Calculated properties

compound  system  method  remark  result
GeSe<sub>2</sub> in non-crystalline form  reaction Se-Se + HCl → Se-Cl + H-Se of one molecule with one Se-Se bond, at one 2.44 Å bond picked as typical, with the attacked Se bonded to 1 Ge and 1 Se, and the leaving Se to 1 Ge and 1 Se at an angle of 93° to the bond  r2SCAN+rVV10  a learned potential made the glass  ΔZPE of the pre-reaction complex (vs. free molecule + bare glass) 0.04 eV; change in zero-point energy on reaction (from the free molecule and the empty glass) 0.05 eV
AlN(10-10), clean surface  band of the torsion of CH3 bonded to N (mixed with the motion of the slab's own bonds; 5 modes per cell) at the reacting site after the step Hf(NMe2)4 → Hf(NMe2)3* + NMe2*, 0.9 nm² surface cell  r2SCAN+rVV10  the product may have lower forms; less sure, as it couples to atoms that were held  harmonic wavenumber of the lowest mode in the band 317 cm-1; max. harmonic freq. in the band 381 cm-1